Simulation summary

We ran LAK on r²SCAN geometries on an O atom (bonded to 2 Ga and 1 Zn; 3.09 Å from the defect) at an O vacancy holding one H (charge +1; as H on metal; the missing O was bonded to 1 In, 1 Ga and 1 Zn; nearest metals Ga at 1.8 Å, Zn at 1.9 Å, In at 2.2 Å, Zn at 3.2 Å and Ga at 3.2 Å) in a-InGaZnO4 obtained at a quenching rate of 270 K ps⁻¹ (remark: such values missed their lab check; a learned potential made the glass) and found that its quadrupole coupling C_Q of ¹⁷O is 3.63 MHz.